A 2D sheet of bismuth tellurium chloride (#186) (1 layer thick) was studied in r2SCAN+D3(BJ), where its mean distance to the nearest neighbour equals 2.969 Å, its height between the outermost atoms equals 3.379 Å and its lattice constant a equals 4.256 Å.

A (11-20)-oriented surface of sodium lanthanum oxide (#166) (7.2 Å thick) was studied in r2SCAN, where its mean distance to the nearest neighbour equals 2.268 Å, its distance between the film's outermost nuclei equals 5.396 Å and its shortest distance between two atoms equals 2.261 Å.

Within PBEsol, a (11-20)-oriented surface of Al2Hf4CN (#164) (4.8 Å thick) is found to have a mean distance to the nearest neighbour of 2.294 Å, a distance between the film's outermost nuclei of 3.109 Å and a shortest distance between two atoms of 2.078 Å.

The (110) surface of rock-salt ZnO (Fm-3m) (4.6 Å film) was studied in PBE, where its mean distance to the nearest neighbour equals 2.112 Å, its distance between the film's outermost nuclei equals 2.918 Å and its shortest distance between two atoms equals 2.108 Å.

Within PBEsol, a (111)-oriented surface of L12 Pt3Ag (6.8 Å thick) is found to have a mean distance to the nearest neighbour of 2.751 Å, a distance between the film's outermost nuclei of 4.968 Å and a shortest distance between two atoms of 2.741 Å.

A (010)-oriented surface of Nb3TaO8 (#65) (3.5 Å thick) was studied in r2SCAN, where its mean distance to the nearest neighbour equals 1.964 Å, its distance between the film's outermost nuclei equals 2.531 Å and its shortest distance between two atoms equals 1.946 Å.

Within PBE, a (100)-oriented surface of orthorhombic magnesium germanium nitride (#33) (13.9 Å thick) is found to have a mean distance to the nearest neighbour of 1.891 Å, a distance between the film's outermost nuclei of 12.22 Å and a shortest distance between two atoms of 1.769 Å.

Within PBE, a (010)-oriented surface of Ni2Fe3 (#69) (5.7 Å thick) is found to have a mean distance to the nearest neighbour of 2.434 Å, a distance between the film's outermost nuclei of 3.857 Å and a shortest distance between two atoms of 2.397 Å.

The (11-20) surface of InAlCTe (R3m) (5.4 Å film) was studied in PBEsol, where its mean distance to the nearest neighbour equals 2.222 Å, its distance between the film's outermost nuclei equals 4.779 Å and its shortest distance between two atoms equals 1.924 Å.

The (010) surface of Ag2Cd (Immm) (8.3 Å film) was studied in PBE, where its mean distance to the nearest neighbour equals 2.938 Å, its distance between the film's outermost nuclei equals 6.317 Å and its shortest distance between two atoms equals 2.927 Å.

A 2D sheet of Mo2S3Te (#8) (2-layer) was studied in r2SCAN+D3(BJ), where its mean distance to the nearest neighbour equals 2.447 Å, its height between the outermost atoms equals 10.57 Å and its mean spacing of the layers equals 6.564 Å.

The (11-20) surface of CuAl3 (R-3m) (8.5 Å film) was studied in PBE, where its mean distance to the nearest neighbour equals 2.594 Å, its distance between the film's outermost nuclei equals 6.934 Å and its shortest distance between two atoms equals 2.474 Å.

A (100)-oriented surface of Zn3Hg2MgO6 (#5) (15.2 Å thick) was studied in PBEsol, where its mean distance to the nearest neighbour equals 1.979 Å, its distance between the film's outermost nuclei equals 13.57 Å and its shortest distance between two atoms equals 1.864 Å.

A (10-10)-oriented surface of CuScSi (#189) (16.4 Å thick) was studied in PBEsol, where its mean distance to the nearest neighbour equals 2.530 Å, its distance between the film's outermost nuclei equals 15.49 Å and its shortest distance between two atoms equals 2.397 Å.

Within PBE, a (110)-oriented surface of orthorhombic tridymite (silicon(IV) oxide) (#20) (13.2 Å thick) is found to have a mean distance to the nearest neighbour of 1.593 Å, a distance between the film's outermost nuclei of 12.10 Å and a shortest distance between two atoms of 1.539 Å.

Within PBEsol, the (010) surface of HfPtSi (Pnma) (3.9 Å film) is found to have a mean distance to the nearest neighbour of 2.537 Å, a distance between the film's outermost nuclei of 2.487 Å and a shortest distance between two atoms of 2.466 Å.